DFT results

[RPBE] Ru impurity in the coherent twin boundary (Σ3 [11̄0](111) symmetric tilt) of FCC Ir, solute coverage 1.3 atoms/nm² (remark: the same calculation in r2SCAN missed its lab check; the solute's site lies off the boundary plane): lowest segregation energy E_seg,min with respect to the most stable solute site in bulk Ir (negative if bound) = -0.03 eV